DFT results

Crystal & Space group & Method & Calculated bandgap [eV] \\
\hline
La12CrMo11N36 & No. 1 & HSE06 & 2.83 \\